4H-silicon carbide, V_{Si}, 4H polytype, charge -1, spin 3/2, on the hexagonal site of Si, about C3v symmetry, nucleus: Si with 4 C at 1.84 to 1.90 Å, 1.84 Å from the atom with the most spin, mean of 3 alike by HSE06 (remark: the isotropic part lacks core polarization) → A_iso(²⁹Si) 8.13 MHz, axial spin-dipolar term b of the ²⁹Si A-tensor (A∥ = a_iso + 2b) -0.14 MHz
β-silicon nitride, (H_{i} + V_{N}) complex, charge +1, spin 1/2, on the N site with 3 Si at a mean 1.73 Å, about Cs symmetry, nucleus: Si with 3 N at 1.71 to 1.73 Å, with the most spin by PBEsol on HSE06 geometries (remark: this charge is never the stable one; the isotropic part lacks core polarization) → A_iso(²⁹Si) -326 MHz, axial spin-dipolar term b of the ²⁹Si A-tensor (A∥ = a_iso + 2b) -23.7 MHz
diamond cubic silicon, (Zn_{Si} + C_{Si}) complex, charge -1, spin 1/2, about Cs symmetry, nucleus: Si with 4 Si at 2.36 to 2.38 Å, 2.37 Å from the atom with the most spin, mean of 2 alike by HSE06 (remark: the isotropic part lacks core polarization) → A_iso(²⁹Si) -20.2 MHz, axial spin-dipolar term b of the ²⁹Si A-tensor (A∥ = a_iso + 2b) -5.97 MHz
α-quartz silica, (V_{Si} + P_{Si}) complex, charge 0, spin 1/2, about C1 symmetry, nucleus: Si with 4 O at 1.60 to 1.69 Å, 2.44 Å from the atom with the most spin by HSE06 (remark: the isotropic part lacks core polarization) → A_iso(²⁹Si) 9.52 MHz, axial spin-dipolar term b of the ²⁹Si A-tensor (A∥ = a_iso + 2b) 0.73 MHz